DFT results

[r²SCAN] orthorhombic Y₂Ge₅ (112) (Pmmn, no. 59): electron work function = 3.83 eV
[r²SCAN] rhombohedral Sr₃CaIrO₆ (112̄0) (R3̄c, no. 167): γ_surf = 0.97 J m⁻²
[r²SCAN] hexagonal Y₅Co₁₉P₁₂ (101̄1) (P6̄2m, no. 189): γ_surf = 2.09 J m⁻²
[r2SCAN+U+rVV10] hexagonal molybdenum(III) chloride (P6₃/mcm, no. 193): crystallographic density Dx = 3.29 g/cm³, decomposition energy (negative if stable) = 45 meV per atom; vs experimental value: MoCl3 (α, C2/m): density = 3.74 g/cm³
[HSE] CuMg2InSe4 (Pmn21): theoretical electronic band gap = 1.94 eV
[r²SCAN] cubic Zr₂Co₆B (Fm3̄m, no. 225): crystallographic density Dx = 8.54 g/cm³, decomposition energy (negative if stable) = 87 meV per atom, cohesive energy Ec = 5.35 eV/atom, density of states at the Fermi level = 0.36 per eV per atom
[DFT-LDA] monoclinic Ba₃CaPd (Cm, no. 8): shear elastic modulus = 9 GPa, Young's modulus of elasticity = 22 GPa
[r²SCAN] Zr2SiAs3 (P-4m2): crystallographic density Dx = 6.49 g/cm³, decomposition energy (negative if stable) = 33 meV per atom, cohesive energy Ec = 5.01 eV/atom, density of states at the Fermi level = 0.26 per eV per atom